{"compound": "LiSrCu", "space_group": "C2/m", "system": "(401) surface", "method": "r2SCAN meta-GGA", "specific surface energy [J/m2]": 0.42}
{"compound": "spinel CuNi2S4", "system": "(100) surface plane", "method": "r2SCAN meta-GGA", "specific surface energy [J/m2]": 0.65}
{"compound": "sodium yttrium bromide", "space_group": "P2_1/c", "system": "(010) surface plane", "method": "r2SCAN meta-GGA", "specific surface energy [J/m2]": 0.19}
{"compound": "LaMnTi2O6", "space_group": "P4_2/nmc", "system": "(110) surface plane", "method": "r2SCAN meta-GGA", "specific surface energy [J/m2]": 1.33}
{"compound": "In18MoN20", "space_group": "Pmn21", "system": "(010) surface", "method": "r2SCAN meta-GGA", "specific surface energy [J/m2]": 1.23}
{"compound": "perovskite CaNbO3", "system": "(210) surface plane", "method": "r2SCAN meta-GGA", "specific surface energy [J/m2]": 1.41}
{"compound": "khatyrkite (copper dialuminide)", "system": "(110) surface plane", "method": "r2SCAN meta-GGA", "specific surface energy [J/m2]": 1.17}
{"compound": "tetragonal Cu3AsS4", "system": "(102) surface plane", "method": "r2SCAN meta-GGA", "specific surface energy [J/m2]": 0.35}